First-principles data

Ca3Ni7Cu2 in R-3m was studied in r²SCAN, where its mean Bader charge on calcium atoms equals 1.29 e, its mean Bader charge on nickel atoms equals -0.49 e and its mean Bader charge on copper atoms equals -0.22 e.
Within r²SCAN, ErIrGe2 in Immm is found to have a DOS at EF with SOC of 0.29 per eV per atom.